First-principles data

At the r2SCAN on HSE06 geometries level, the complex formed by a Ba-on-Hf substitution and an O monovacancy (Ba_Hf–V_O) in baddeleyite-type hafnium oxide (charge +1, spin 1/2, on the O site with 3 Hf at a mean 2.08 Å, about C1 symmetry) (remark: this charge is never the stable one) shows a total spin-up minus spin-down population of the Ba atoms of 0.03 electrons, a total spin-up minus spin-down population of the Hf atoms of -0.03 electrons and a total spin-up minus spin-down population of the O atoms of 1.00 electrons. According to HSE06, a Ba-on-Zr substitution (Ba_Zr) in monoclinic zirconia (charge -1, spin 1/2, about C1 symmetry) (remark: this charge is never the stable one) has a total spin-up minus spin-down population of the Ba atoms of 0.02 electrons, a total spin-up minus spin-down population of the O atoms of 1.01 electrons and a total spin-up minus spin-down population of the Zr atoms of -0.03 electrons.